Compound  Space group  Theory  Result
monoclinic AuCa2CuN  P21/m  DFT-r2SCAN  real dielectric function ε1(633 nm) 7.0; imaginary part of the dielectric function at 633 nm 9.6
La6PdZn5  Cmmm  DFT-r2SCAN  elastic tensor component C11 89.7 GPa; elastic tensor component C12 28.9 GPa; elastic tensor component C13 41.1 GPa; elastic tensor component C22 90.7 GPa; elastic tensor component C23 40.3 GPa; elastic tensor component C33 77.4 GPa
tetragonal K3O8Ta  I-42m  DFT-r2SCAN  elastic tensor component C11 90.1 GPa; elastic tensor component C12 28.6 GPa; elastic tensor component C13 16.9 GPa; elastic tensor component C33 54.0 GPa; elastic tensor component C44 12.7 GPa; elastic tensor component C66 17.3 GPa
tetragonal N3TiZr2  I4/mmm  DFT-r2SCAN  principal EFG component Vzz at the Zr site 1.91 ×10²¹ V/m²; asymmetry parameter of the electric field gradient at Zr 0.00; modulus of the zirconium nuclear quadrupole coupling e²Qq/h 8.13 MHz; highest NQR transition frequency for Zr 2.44 MHz; principal EFG component Vzz at the Ti site -2.51 ×10²¹ V/m²; asymmetry parameter of the electric field gradient at Ti 0.00
tetragonal EuNaO8W2  I-4  DFT-r2SCAN  calculated minimum direct band gap 0.58 eV; calculated SOC-corrected band gap 0.59 eV
orthorhombic CsH2Pd  Cmcm  DFT-r2SCAN  electronic density of states at the Fermi level N(EF) 0.13 per eV per atom
Zn2Sn2As3N  C2  DFT-r2SCAN  real dielectric function ε1(633 nm) 12; imaginary part of the dielectric function at 633 nm 9.1
orthorhombic B4RuSc  Pbam  DFT-r2SCAN  mean interband ε″ (800–2500 nm) 25
orthorhombic CsF7Gd2  Cmmm  DFT-r2SCAN  distance between the nearest gadolinium and fluorine atoms 2.24 Å; distance between the nearest cesium and fluorine atoms 3.13 Å
NiTi2O2(PO4)2  P21/c  r2SCAN+U  net spin moment 0.13 Bohr magnetons per atom
monoclinic Al7Bi4FeO18  P2  r2SCAN+U shifted to the HSE06 gap  direct-transition absorption onset at α = 1 × 10⁴ cm⁻¹ 4.25 eV; calculated absorption threshold measured from the band-gap energy 0.25 eV; direct-transition absorption onset at α = 10 × 10⁴ cm⁻¹ 5.27 eV; coefficient of direct absorption for 589 nm light 0.00 per μm; η_max of an ideal 0.5 μm thick solar cell (direct transitions only) 0.0 %
monoclinic Br4NaTm  P2/m  r2SCAN+rVV10  hole DOS effective mass 3.0 m_0; effective density of states at the valence band edge at 300 K 1.3e+20 cm^-3; splitting of the top two valence bands 0.00 eV
RbBaMnS4  P21/m  r2SCAN+rVV10  calculated Eg 0.60 eV
Cs2HgZnF6  Fm-3m  DFT-r2SCAN  formation enthalpy -2.50 eV atom⁻¹
C24H24N2O2  P-1  r2SCAN+rVV10  electron mass parallel to the a-axis 2.3 m_0; electron effective mass along a direction 11° from [01−1] 30 m_0
tetragonal Ca2Ga3GePt4  P-4m2  DFT-r2SCAN  distance between the nearest platinum and gallium atoms 2.48 Å; distance between the nearest platinum and germanium atoms 2.52 Å; distance between the nearest calcium and platinum atoms 3.20 Å
MgFeP2O7  P-1  r2SCAN+U  G 43.2 GPa; Young's modulus E 106 GPa; Poisson's coefficient ν 0.22; mass density 3.32 g/cm³; B 48.0 GPa; universal elastic anisotropy index 2.9
hexagonal BrINi  P63mc  r2SCAN+U+rVV10  formation enthalpy -0.45 eV atom⁻¹
monoclinic F2O4V3  P21  r2SCAN+U  E above hull 9 meV per atom; mass density 4.44 g/cm³
tetragonal AuGa2IrSr  P4/nmm  DFT-r2SCAN  atomic volume 20.2 A^3/atom
MgAu5Zn6  Immm  DFT-r2SCAN  mean atoms-in-molecules (AIM) basin volume for Mg 5.8 Å³; mean atoms-in-molecules (AIM) basin volume for Au 21.4 Å³; mean atoms-in-molecules (AIM) basin volume for Zn 12.7 Å³
tetragonal MnNi12Sn3  P4/mmm  DFT-r2SCAN  5p orbital population per Sn atom (occupied states) 3.0; centroid of the occupied Sn 5p PDOS (EF = 0) -4.58 eV
orthorhombic Br4Na2Zn  Pnma  r2SCAN+rVV10  3d orbital population per Zn atom (occupied states) 10; zinc 3d band centre (filled states only, valence band top at zero) -5.16 eV; 4p orbital population per Br atom (occupied states) 5.7; bromine 4p band centre (filled states only, valence band top at zero) -1.07 eV
SrCa3Ag4  Pmm2  DFT-r2SCAN  smallest silver–silver separation d_min 2.85 Å; distance between the nearest calcium and silver atoms 3.16 Å; distance between the nearest strontium and silver atoms 3.27 Å